orthorhombic TaCu₃Se₂Te₂ [Cmm2], Zn_Cu (site 2 of 2), 1 in every 12 substituted by PBEsol => energy of substitution 0.81 eV
(11-20) rhombohedral ScKSeTe surface [R3m], 6.1 Å thick film by PBEsol => CBM depth below vacuum 3.32 eV